DFT results

r²SCAN and r²SCAN+rVV10 run on rubidium germanium bromide (space group Pna2_1) finished: wavenumber of the highest-lying longitudinal polar phonon = 217 cm⁻¹
PBEsol+U run on Sr2CeIrO6 (space group P21/c) finished: wavenumber of the highest-lying longitudinal polar phonon = 638 cm⁻¹
r²SCAN and HSE06 run on CuS3O9 (space group Cc) finished: wavenumber of the highest-lying longitudinal polar phonon = 1380 cm⁻¹
r²SCAN and r²SCAN+rVV10 run on thallium bismuth sulfide (space group R-3m) finished: wavenumber of the highest-lying longitudinal polar phonon = 241 cm⁻¹
r²SCAN and r²SCAN+rVV10 run on ordered Mg0.5Hg0.25Zn0.25Se (space group I-42m) finished: wavenumber of the highest-lying longitudinal polar phonon = 330 cm⁻¹
r2SCAN run on SrSn4(PO4)6 (space group R-3) finished: wavenumber of the highest-lying longitudinal polar phonon = 1259 cm⁻¹
r2SCAN run on ZnPdF6 (space group R-3) finished: wavenumber of the highest-lying longitudinal polar phonon = 646 cm⁻¹
r2SCAN run on SrCuScSe3 (space group P2_1/m) finished: wavenumber of the highest-lying longitudinal polar phonon = 283 cm⁻¹
r2SCAN run on BeSO4 (space group I-4) finished: wavenumber of the highest-lying longitudinal polar phonon = 1270 cm⁻¹
r2SCAN run on YZnPO (space group R-3m) finished: wavenumber of the highest-lying longitudinal polar phonon = 578 cm⁻¹
r²SCAN+U and HSE06 run on V4O7F5 (space group P1) finished: wavenumber of the highest-lying longitudinal polar phonon = 1057 cm⁻¹
r²SCAN+U and HSE06 run on Mn3SnO8 (space group P6_3mc) finished: wavenumber of the highest-lying longitudinal polar phonon = 782 cm⁻¹
r²SCAN and HSE06 run on Y2CuB4O10 (space group P2_1/c) finished: wavenumber of the highest-lying longitudinal polar phonon = 1295 cm⁻¹
r2SCAN run on Ca2TiSn2O8 (space group C2/m) finished: wavenumber of the highest-lying longitudinal polar phonon = 689 cm⁻¹
r²SCAN and HSE06 run on Ag3Zr2F14 (space group P-1) finished: wavenumber of the highest-lying longitudinal polar phonon = 663 cm⁻¹
r²SCAN and r²SCAN+rVV10 run on BaAu2GeSe3S (space group P1) finished: wavenumber of the highest-lying longitudinal polar phonon = 369 cm⁻¹
r2SCAN run on NdAl3(BO3)4 (space group R32) finished: wavenumber of the highest-lying longitudinal polar phonon = 1472 cm⁻¹
r2SCAN run on TlIn3S5 (space group C2/m) finished: wavenumber of the highest-lying longitudinal polar phonon = 347 cm⁻¹
r2SCAN run on NaErP2S6 (space group P-1) finished: wavenumber of the highest-lying longitudinal polar phonon = 639 cm⁻¹
r²SCAN and PBEsol+U run on barium manganese arsenide (space group I4/mmm) finished: wavenumber of the highest-lying longitudinal polar phonon = 244 cm⁻¹
r2SCAN run on Na2Ca2(CO3)3 (space group Amm2) finished: wavenumber of the highest-lying longitudinal polar phonon = 1598 cm⁻¹
r²SCAN+U and HSE06 run on barium monoferrite (space group Cmc2_1) finished: wavenumber of the highest-lying longitudinal polar phonon = 800 cm⁻¹
r2SCAN run on InGeSbO6 (space group P4_2nm) finished: wavenumber of the highest-lying longitudinal polar phonon = 791 cm⁻¹
r²SCAN and r²SCAN+rVV10 run on ordered Mg0.5Hg0.5Se (space group Pna2_1) finished: wavenumber of the highest-lying longitudinal polar phonon = 316 cm⁻¹